Computed values

| formula | symmetry | system | theory | remark | result |
|---|---|---|---|---|---|
| CsRbK<sub>2</sub>Cd<sub>4</sub>As<sub>4</sub> | C2/m | -1.2% [001] uniaxial strain | MACE-MPA-0 (machine-learned potential) | - | volume 33 Å³/atom |
| LiHgBiF<sub>6</sub> | P3 | -0.5% [0001] uniaxial strain | PBEsol | - | lowest zone-centre optic mode frequency (negative when imaginary) 58.91 1/cm; ⟨ε<sub>∞</sub>⟩ 3.478; direction-averaged n(0) 1.865; optical birefringence (extraordinary minus ordinary) 0.047 |
| TaNbMo<sub>2</sub>P<sub>4</sub> | Pmm2 | - | WC | - | density of electronic states g(E) within roughly 0.2 eV on either side of the Fermi level 0.428 states/eV per atom |
| HfAg<sub>5</sub> | P4/mmm | -1% (001) biaxial strain | HSE06 | - | volume 18 Å³/atom |
| BeCu<sub>2</sub>Cl<sub>4</sub> | I-42m | - | GFN1-xTB (tight binding) | - | elastic tensor component C<sub>44</sub> 14.25 GPa; polycrystalline Poisson's ratio ν (Hill average) 0.366; polycrystalline longitudinal sound velocity 3.931 km/s; polycrystalline shear wave velocity 1.808 km/s; Debye temperature derived from elastic moduli 218.3 K |
| Al2Ga2N3As | Cm | - | PBEsol | - | density of electronic states g(E) within roughly 0.4 eV on either side of the Fermi level 0.054 states/eV per atom; highest zone-center phonon frequency of the computed cell 606.4 1/cm; E<sub>mix</sub> (ref. Ga<sub>4</sub>N<sub>3</sub>As and Al<sub>4</sub>N<sub>3</sub>As, both Cm) -29.53 meV atom⁻¹ |
| BaSrSi | F-43m | - | AM05 | - | ΔE<sub>f</sub> -0.3 eV per atom |
| RbKMgGeO<sub>4</sub> | I-4 | - | SevenNet-l3i5 (machine-learned potential) | - | volume 17 Å³/atom |
| Ag2TlBiI4Br2 | P1 | on the lattice of Na2TlBiI4Br2 | PBEsol+D3(BJ) | doubtful: this method may have relaxed the cell to another structure than the given one | calculated min. direct gap 1.451 eV |
| Ru<sub>2</sub>PtNi | P4mm | - | PBEsol | - | ΔE<sub>f</sub> 0.0 eV per atom |
| ZrSi<sub>2</sub>C<sub>3</sub> | I-4m2 | - | PET-OMAD-S (machine-learned potential) | - | volume 12 Å³/atom |
| Cu<sub>2</sub>AlBSe<sub>4</sub> | I-4 | -1.5% [001] uniaxial strain | GW (G0W0@r2SCAN) | - | calculated min. direct gap 2.230 eV |
| HfPbO4 | I41/a | - | SOGGA | - | ⟨ε<sub>∞</sub>⟩ 6.652; direction-averaged n(0) 2.579 |
| ordered Ge<sub>0.25</sub>Si<sub>0.75</sub> | R3m | - | PBE0 | - | calculated min. direct gap 2.521 eV |
| LaIr | R-3m | - | PBEsol | - | lowest zone-centre optic mode frequency (negative when imaginary) 59.96 1/cm |
| AlPO4 | P21 | - | HSE06 | without LO-TO splitting | highest phonon wavenumber at q = 0 (without LO–TO splitting) 1282 1/cm |